First-principles data

MACE-MPA-0 (machine-learned potential) run on SrCo₂N₂(101) [I4/mcm], 12.1 Å thick finished: surface energy per unit area = 0.94 J/m2
HISS run on Mo₂AlC(11-20) [R3m], 6.0 Å thick finished: DOS near E_F (about ±0.2 eV) = 0.527 states/eV per atom
r²SCAN run on InYAl₂N₄ [P3m1], ε_biaxial = +3%, strain plane (0001) in the ordered-cell basis finished: calculated widest band gap in the vicinity of the Fermi level = 1.722 eV, calculated electronic gap between occupied and empty levels = 1.722 eV
r²SCAN run on CoPdP(100) [P4/nmm], 7.1 Å thick finished: surface energy per unit area = 1.78 J/m2
mTASK run on Mg₂TaAlB₈ [P6/mmm], neutral V_Ta center, cell size N_atoms = 48 finished: DOS near E_F (about ±0.4 eV) = 0.112 states/eV per atom
r²SCAN run on Au₅Cu(110) [P4/mmm], 8.1 Å thick finished: DOS near E_F (about ±0.2 eV) = 0.309 states/eV per atom
HSE06 run on LaAgSb [P63/mmc], Ge substituting for Sb, 1 in 12 (remark: doubtful: it includes the strain energy of another functional's geometry) finished: substitution energy = 0.87 eV
PBEsol+D3 run on In₃Ga₂P₄Sb(11-20) [R3m], 4.1 Å thick (remark: doubtful: it includes the strain energy of another functional's geometry) finished: surface energy per unit area = 0.60 J/m2